AM05 run on Ni6CdSrO8 in Pm-3, No. 200 (remark: doubtful: it includes the strain energy of another functional's geometry) finished: energy of mixing from CdNi3O4 and SrNi3O4 in the Pm-3n structure = -7.937 meV/atom